DFT results

| Formula | System | Method | Remark | Ga-F separation at the saddle point (bond formed in the reaction) [Å] | As-H separation at the saddle point (bond formed in the reaction) [Å] | F-H separation at the saddle point (bond broken in the reaction) [Å] | As-Ga interatomic distance at the saddle point, shorter of two bonds the reaction breaks [Å] | As–Ga distance at the saddle point, longer of two bonds broken by the reaction [Å] | Lower bound on the imaginary frequency of the transition state [cm⁻¹] |
|---|---|---|---|---|---|---|---|---|---|
| GaAs(110), with one OH on each top Ga and one H on each top As | etch step *Ga + *AsH2 + HF(g) → *Ga-F + AsH3(g) (HF turning AsH2 into AsH3; once the site has reacted with 1 HF), 1.35 nm² cell | r²SCAN+rVV10 | the saddle covers only a later part of the step; the surface is metastable, as it has a lower form | 2.06 | 1.69 | 1.22 | 2.43 | 3.60 | 334 |